Calculated properties

With rev-vdW-DF2//r2SCAN+rVV10, we obtain for the reaction PH3(g) → PH2* + H* (dissociative adsorption; PH2 goes to the Al atom and H to the As atom) at two bonded surface atoms (bare Al and bare As) on clean (110) surface of AlAs (1.36 nm² surface cell) (remark: not checked against measurements) an adsorption energy before reaction (negative if bound) of -0.88 eV and a reaction energy (from the separated reactants to the product) of -0.55 eV.